Computed values

Within r2SCAN+rVV10, a (100) slab of In$_4$AsSe$_3$ [I4/mmm] is found to have a work function of 4.22 eV. The (11-22) surface of Nb2Mn3Al [P63/mmc] was studied in r2SCAN, where its work function equals 4.07 eV. Within r2SCAN, a (100) slab of SrAu$_2$Ga$_2$ [P4/nmm] is found to have a work function of 3.82 eV. The (10-17) surface of Sc5Sb4Se [R-3m] was studied in r2SCAN+rVV10, where its work function equals 4.01 eV. Within r2SCAN, the (111) surface of HfMoAl6 [P4/mmm] is found to have a work function of 4.22 eV. A (0001) slab of Ca$_3$Rh$_7$B$_2$ [R$\bar{3}$m] was studied in r2SCAN, where its work function equals 2.81 eV. Within r2SCAN, the (02-21) surface of Ni2GaAl2 [P-3m1] (no spin) is found to have a work function of 4.28 eV. Within r2SCAN, the (01-12) surface of GdNi3 [R-3m] is found to have a work function of 3.64 eV. The (110) surface of Sc2TiN3 [I4/mmm] was studied in r2SCAN, where its work function equals 2.41 eV. Within r2SCAN, a (001) slab of CaIr$_2$Si$_2$ [I4/mmm] is found to have a work function of 2.12 eV. Within r2SCAN, a (10$\bar{1}$0) slab of Ca$_2$RuGa$_3$ [P6$_3$/mmc] is found to have a work function of 2.66 eV. Within r2SCAN, a (010) slab of CuCoS$_4$ [P2$_1$/c] is found to have a work function of 5.15 eV.